DFT results

When Na2NbBr6 (R-3) is calculated with r2SCAN+rVV10, the average volume per atom is 29.2 Å^3/atom. When CaLa4Ag5 (P4/mmm) is calculated with r²SCAN, the average volume per atom is 27.3 Å^3/atom.